DFT results

Within r²SCAN+rVV10, I4_1/amd TiO2(112)/I-4 Cu2ZnSnS4(001), fit 3 is found to have a work of separation of 0.497 J/m² and a shortest distance across of 1.99 Å. I4/mmm Ba2ZrO4(001)/C2/m SrBi2O4(100) was studied in r²SCAN+rVV10, where its work of separation equals 0.362 J/m², its shortest distance across equals 3.02 Å and its interface dipole equals -0.403 eV. Fm-3m GeTe(100)/I-42m Cu2CdGeTe4(001) was studied in r²SCAN+rVV10, where its work of separation equals 0.517 J/m², its shortest distance across equals 2.62 Å and its interface dipole equals -0.00428 eV. P-3m1 ZrTe2(0001)/Cmcm Nb2B3(010) was studied in r²SCAN+rVV10, where its work of separation equals 1.89 J/m², its shortest distance across equals 2.85 Å and its contact potential equals 0.870 eV.